RbAlBr5Cl (P1) was studied in vdW-DF3-opt1, where its E_mix (ref. RbAlBr6 and RbAlCl6, both P1) equals -21.70 meV per atom.